Computed values

formula, system, functional, remark, stable charge across the gap of monolayer WSe2 [e]
O vacancy with added 2 F near the interface of amorphous HfO2 on monolayer WSe2, "in the amorphous HfO2, 2.0 Å away from interface 1", HISS, one site in one model; shallow levels aren't counted, 0.00